Calculated properties

| Formula | Case | Method | Remark | Result |
|---|---|---|---|---|
| Zn and Hf co-doped wurtzite AlN (16.7% and 16.7% of cation sites, respectively) | (0001) thin film under -3% biaxial strain, one quasirandom Al₃₂Zn₈Hf₈N₄₈ supercell, monodomain state | LDA | not checked against measurements | elastic stiffness constant C11 343 GPa; elastic stiffness constant C12 171 GPa; elastic stiffness constant C13 135 GPa; elastic stiffness constant C33 329 GPa; elastic stiffness constant C44 72 GPa |
| La-doped wurtzite GaN with La on 16.7% of cation sites | (0001) thin film under -3% biaxial strain, one quasirandom Ga₄₀La₈N₄₈ supercell, monodomain state | r2SCAN+rVV10 | not checked against measurements | elastic stiffness constant C11 287 GPa; elastic stiffness constant C12 161 GPa; elastic stiffness constant C13 119 GPa; elastic stiffness constant C33 324 GPa; elastic stiffness constant C44 57 GPa |
| Sr-doped polar orthorhombic HfO₂ (Pca2₁) with Sr on 3.12% of cation sites and charge-compensating vacancies on 1.56% of O sites | (001) film, -1% biaxial strain, Hf₃₁SrO₆₃ SQS cell, single domain, axis 1 = long axis, axis 3 ∥ P (fluorite reference) | LDA | not checked against measurements | elastic stiffness constant C11 438 GPa; elastic stiffness constant C22 394 GPa; elastic stiffness constant C33 400 GPa; elastic stiffness constant C23 140 GPa; elastic stiffness constant C13 144 GPa; elastic stiffness constant C12 186 GPa |
| Pca2₁ ZrO₂ with Gd on 6.25% and Ta on 6.25% of the cation sites | fully relaxed, one Zr₂₈Gd₂Ta₂O₆₄ special quasirandom structure (SQS), single-domain, x_1 along the long axis and x_3 along P, with P referenced to fluorite | LDA | not checked against measurements | elastic stiffness constant C11 391 GPa; elastic stiffness constant C22 387 GPa; elastic stiffness constant C33 362 GPa; elastic stiffness constant C23 132 GPa; elastic stiffness constant C13 128 GPa; elastic stiffness constant C12 163 GPa |
| polar orthorhombic (Pca21) ZrO2 with Ga on 6.25% of the cation sites and Nb on 6.25% of the cation sites | stress-free, one quasi-random Zr28Ga2Nb2O64 cell, single domain, axis 1 the long one and 3 along the polarization as counted from fluorite | HSE06 | not checked against measurements | elastic stiffness constant C11 272 GPa; elastic stiffness constant C22 380 GPa; elastic stiffness constant C33 388 GPa; elastic stiffness constant C23 125 GPa; elastic stiffness constant C13 73 GPa; elastic stiffness constant C12 100 GPa |
| magnesium-doped wurtzite ZnO (25% of cation sites) with dopants only in alternate basal planes | unstrained single-domain Zn₃₆Mg₁₂O₄₈ supercell | HSE06 | not checked against measurements | elastic stiffness constant C11 211 GPa; elastic stiffness constant C12 116 GPa; elastic stiffness constant C13 101 GPa; elastic stiffness constant C33 203 GPa; elastic stiffness constant C44 46 GPa |
| wurtzite-type ZnO | stress-free, single domain | r2SCAN+rVV10 | - | elastic stiffness constant C11 211 GPa; elastic stiffness constant C12 134 GPa; elastic stiffness constant C13 119 GPa; elastic stiffness constant C33 223 GPa; elastic stiffness constant C44 36 GPa |
| wurtzite Zn₀.₆₇Mg₀.₃₃O with 2.08% of the anions replaced by S | zero stress, one Zn₃₂Mg₁₆O₄₇S special quasirandom structure (SQS), single-domain | r2SCAN+rVV10 | not checked against measurements | elastic stiffness constant C11 205 GPa; elastic stiffness constant C12 121 GPa; elastic stiffness constant C13 108 GPa; elastic stiffness constant C33 193 GPa; elastic stiffness constant C44 42 GPa |
| wurtzite ZnO with Mg on 16.7% of the cation sites | (0001) film at +2% biaxial strain, one quasi-random Zn40Mg8O48 cell, single domain | PBEsol | not checked against measurements | elastic stiffness constant C11 193 GPa; elastic stiffness constant C12 109 GPa; elastic stiffness constant C13 100 GPa; elastic stiffness constant C33 162 GPa; elastic stiffness constant C44 42 GPa |
| Zn and Hf co-doped wurtzite Al₀.₇₅Sc₀.₂₅N (2.08% and 2.08% of cation sites, respectively) | zero stress, one Al₃₄Sc₁₂HfZnN₄₈ special quasirandom structure (SQS), single-domain | r²SCAN | not checked against measurements | elastic stiffness constant C11 323 GPa; elastic stiffness constant C12 144 GPa; elastic stiffness constant C13 127 GPa; elastic stiffness constant C33 248 GPa; elastic stiffness constant C44 102 GPa |
| polar orthorhombic (Pca21) ZrO₂ with Ge on 6.25% of the cation sites | (111) film, -1% biaxial strain, Zr₃₀Ge₂O₆₄ SQS cell, single domain, axis 1 = long axis, axis 3 ∥ P (fluorite reference) | LDA | not checked against measurements | elastic stiffness constant C11 371 GPa; elastic stiffness constant C22 380 GPa; elastic stiffness constant C33 375 GPa; elastic stiffness constant C23 135 GPa; elastic stiffness constant C13 127 GPa; elastic stiffness constant C12 153 GPa |
| wurtzite-type BeO | stress-free, single domain | PBEsol | not checked against measurements | elastic stiffness constant C11 437 GPa; elastic stiffness constant C12 125 GPa; elastic stiffness constant C13 89 GPa; elastic stiffness constant C33 475 GPa; elastic stiffness constant C44 138 GPa |
| wurtzite Al0.75Sc0.25N with Mg on 4.17% of the cation sites and Hf on 4.17% of the cation sites | stress-free, one quasi-random Al32Sc12Hf2Mg2N48 cell, single domain | HSE06 | not checked against measurements | elastic stiffness constant C11 315 GPa; elastic stiffness constant C12 146 GPa; elastic stiffness constant C13 131 GPa; elastic stiffness constant C33 223 GPa; elastic stiffness constant C44 103 GPa |
| wurtzite AlN with Sc on 27.1% of the cation sites | stress-free, one quasi-random Al35Sc13N48 cell, single domain | HSE06 | - | elastic stiffness constant C11 329 GPa; elastic stiffness constant C12 147 GPa; elastic stiffness constant C13 131 GPa; elastic stiffness constant C33 240 GPa; elastic stiffness constant C44 106 GPa |
| wurtzite GaN with Li on 8.33% of the cation sites and Si on 16.7% of the cation sites | stress-free, one quasi-random Ga36Si8Li4N48 cell, single domain | LDA | not checked against measurements | elastic stiffness constant C11 346 GPa; elastic stiffness constant C12 127 GPa; elastic stiffness constant C13 94 GPa; elastic stiffness constant C33 387 GPa; elastic stiffness constant C44 94 GPa |
| Ca-doped polar orthorhombic HfO₂ (Pca2₁) with Ca on 3.12% of cation sites and charge-compensating vacancies on 1.56% of O sites | (001) film, +2% biaxial strain, Hf₃₁CaO₆₃ SQS cell, single domain, axis 1 = long axis, axis 3 ∥ P (fluorite reference) | LDA | not checked against measurements | elastic stiffness constant C11 323 GPa; elastic stiffness constant C22 378 GPa; elastic stiffness constant C33 358 GPa; elastic stiffness constant C23 117 GPa; elastic stiffness constant C13 101 GPa; elastic stiffness constant C12 109 GPa |